Q: What does rVV10 give for C5H5NTe3 (P-1) (remark: doubtful: the gap is so narrow that the bands may be inverted)?
A: The mean electron mass is 1.08 electron masses.